Calculated properties

## tetragonal ordered In0.5Al0.5P (P-4m2), rhenium incorporated on the indium sublattice
r²SCAN results
distance from the Re atom to its nearest neighbour, P (charge +2): 2.32 Å
displacement of the Re atom from the lattice site (charge +2): 0.02 Å
distance from the Re atom to its nearest neighbour, P (charge +1): 2.33 Å
displacement of the Re atom from the lattice site (charge +1): 0.01 Å
distance from the Re atom to its nearest neighbour, P (charge 0): 2.33 Å
displacement of the Re atom from the lattice site (charge 0): 0.01 Å